DFT results

Zn substituting for Co (site 1 of 7) in FeCo7Pd4 in P3m1, trigonal (doped with 3.57% zinc) was studied in vdW-DF-cx, where its density of states within about 0.4 eV of the Fermi level equals 1.112 states/eV per atom, its spin polarisation near the Fermi level equals -54.90 %, its net spin moment of the cell equals 60.42 μB and its largest spin moment on one atom equals 2.466 μB.
TiNb5Co3Ni3 in Imm2 was studied in r2SCAN, where its density of states within about 0.4 eV of the Fermi level equals 0.977 states/eV per atom.
A (1 0 0)-oriented surface of RbCaF3 in P4/mbm, tetragonal (12.5 Å thick film) was studied in GW (G0W0 from PBEsol) (remark: doubtful), where its calculated band gap equals 9.6 eV. Experiment gives bulk RbCaF3 (Pm-3m) a band gap of 10.9 eV.
Within r2SCAN, a (1 0 1)-oriented surface of IrIn2 in I4/mcm, tetragonal (8.5 Å thick film) is found to have a surface energy of 0.9 J/m².
Within r²SCAN+rVV10, a neutral Sn monovacancy (site 1 of 2) in La9Co2Sn3 in P-3m1, trigonal (relative to the pure elements, supercell of 28 atoms) is found to have a formation energy of 4.2 eV.
Zr substituting for Y in YCu2O4 in I41/a, tetragonal (site fraction 1/4) was studied in PBEsol, where its lattice constant a equals 5.567 Å, its lattice constant c equals 9.506 Å, its mean distance from the doped site to its 8 nearest neighbours equals 2.226 Å and its change in volume per atom equals -1.666 %.
Within r2SCAN, C substituting for N (3-fold site) in KH8N3 in C2221 (1 in 18) is found to have a lattice constant a of 6.840 Å, a lattice constant b of 9.923 Å, a lattice constant c of 6.636 Å, a mean distance from the doped site to its 3 nearest neighbours of 1.084 Å and a change in volume per atom of 1.402 %.
Within HSE06, a (1 1 0)-oriented surface of Heusler HfPd2Sn (11.5 Å thick film) (remark: doubtful: it includes the strain energy of another functional's geometry) is found to have a surface energy of 1.5 J/m².
A neutral Ar interstitial in Hg2Zn2OF6 in Fd-3m, cubic (relative to the pure elements, supercell of 44 atoms) was studied in r2SCAN, where its formation energy equals 3.6 eV.
A sheet of NbSe5 in Cmcm (1 layer) was studied in HSE06+D3(BJ), where its density of states within about 0.2 eV of the Fermi level equals 0.209 states/eV per atom.
Within r²SCAN+SOC, SnSTe in R3m, rhombohedral is found to have a density of states within about 0.4 eV of the Fermi level of 0.226 states/eV per atom.
Neutral antisite Pd on the Pt sublattice in PtPd3Ga4 in R3, rhombohedral (relative to the pure elements, supercell of 32 atoms) was studied in PBEsol, where its formation energy equals 0.0 eV.
Within r2SCAN, the (11-20) surface of Mg2Cd3SSe4 in R3m (6.3 Å film) is found to have an ionization potential of 6.0 eV.
IrRh2Ni5 in I4/mmm, tetragonal was studied in r2SCAN, where its density of states within about 0.4 eV of the Fermi level equals 1.177 states/eV per atom, its spin polarisation near the Fermi level equals -43.37 % and its largest spin moment on one atom equals 0.993 μB.
Within SOGGA11, Mg2ZnV2O8 in C2/m, monoclinic (remark: doubtful) is found to have a mean electron effective mass of 5.11 electron masses.
Ti3Mo2Ni in P4/mmm, tetragonal was studied in PBEsol, where its formation energy equals -0.2 eV per atom.
A neutral As vacancy in Ga2AlBAs4 in P-42m (64-atom cell, from the pure elements) was studied in PET-OMat-S (machine-learned potential), where its formation energy equals 2.3 eV.
Within mBEEF, MgTiZn2 in Fm-3m is found to have a density of states within about 0.2 eV of the Fermi level of 0.493 states/eV per atom and a mean Fermi velocity of 3.822 10⁵ m/s.
Hf4Pt3Au in Pm, monoclinic was studied in r2SCAN, where its density of states within about 0.4 eV of the Fermi level equals 0.588 states/eV per atom.
Within r²SCAN+SOC, a (0 1 0)-oriented surface of YIrSi in Pnma, orthorhombic (8.4 Å thick film) is found to have a density of states within about 0.2 eV of the Fermi level of 0.521 states/eV per atom.
Within PBEsol, a (10-10)-oriented surface of Ru2RhAl3 in P-3m1, trigonal (7.3 Å thick film) is found to have a surface energy of 2.9 J/m².
Within SevenNet-l3i5 (machine-learned potential), Ag2IrF6 in P-31m, trigonal (remark: doubtful: the cell is unstable against strain in DFT) is found to have an elastic constant C11 of 56.93 GPa, an elastic constant C12 of 47.71 GPa, an elastic constant C13 of 49.27 GPa, an elastic constant C33 of 64.88 GPa and an elastic constant C44 of -0.89 GPa.
MgIn7 in Fm-3m, cubic was studied in PBEsol (remark: doubtful), where its density of states within about 0.4 eV of the Fermi level equals 0.512 states/eV per atom.
Within PBEsol, NbMo2Pt in P42/mmc, tetragonal is found to have a density of states within about 0.4 eV of the Fermi level of 1.107 states/eV per atom.